DFT results

## La<sub>16</sub>As<sub>2</sub>O<sub>16</sub>Te<sub>3</sub>Se<sub>2</sub> (C2/m)
r2SCAN+rVV10 results
volume: 21.9 Å³ per atom

## K<sub>3</sub>VO<sub>4</sub>(111) surface (P2<sub>1</sub>3)
r2SCAN+U results
remark: may be polar
surface energy: 0.40 J/m²

## CsSrInS<sub>3</sub> (Cmcm)
vdW-DF3-opt2 results
density: 3.80 g/cm³
energy above competing phases: 65 meV/atom

## Mg<sub>4</sub>Pd<sub>5</sub>Sn<sub>4</sub> (P-43m), wavelength: 633, thickness: 10
PBEsol, from the optical spectrum results
plasma energy of the free electrons: 5.98 eV

## Fe3Zn (Pm-3m)
r²SCAN results
net moment: 1.95 μB per atom

## RbHfF<sub>5</sub> (P-1)
PBE0 results
computed least direct gap: 9.66 eV
density: 5.81 g/cm³
energy above competing phases: -14 meV/atom

## BiSn<sub>4</sub>PTe<sub>4</sub>(101) surface (Cm)
r²SCAN results
surface energy: 0.21 J/m²

## ZrFeRuSn (F-43m)
r2SCAN+rVV10 results
bulk modulus: 169 GPa

## Mg<sub>2</sub>AlSbN<sub>4</sub> (I-4)
r2SCAN+rVV10 results
density: 4.20 g/cm³
energy above competing phases: 28 meV/atom
cohesive energy: 4.52 eV/atom

## Ti2TaB4 (Imm2)
r²SCAN results
volume: 9.9 Å³ per atom

## lepidocrocite-type VO(OH) (Cmc2<sub>1</sub>), temperature: 300
r2SCAN+rVV10 results
share of the heat-carrying phonons' scattering that is by four-phonon collisions at 300 K by the Boltzmann equation in r2SCAN: 7.3 %
free path beyond which half of the heat is carried at 300 K by the Boltzmann equation in r2SCAN: 40.2 nm

## CaMgMn<sub>2</sub>O<sub>4</sub> (Pmn2<sub>1</sub>)
r²SCAN results
energy of formation: -2.42 eV per atom